Calculated properties

Crystal & Space group & Functional & Result \\
\hline
Li11Ni4O19Te3 & No. 1 & r2SCAN+U & formation energy -1.76 eV per atom \\
NiO5PV & No. 15 & r2SCAN meta-GGA & magnetic moment 0.50 μB per atom \\
MgV2O5 & Cmcm & the learned potential PET-OMATPES, at its own relaxed structure and not DFT's & volume in a learned potential, at its own relaxed structure 12.65 Å³ per atom; formation energy in a learned potential, at its own relaxed structures -2.680 eV per atom; energy above rivals in a learned potential, at its own relaxed structures 39 meV per atom \\
NiMnO2(OH)2 & P-3m1 & r2SCAN+rVV10 & density 4.22 g/cm³; energy above competing phases 60 meV/atom; cohesive energy 4.52 eV/atom; states at Fermi level 0.16 per eV per atom \\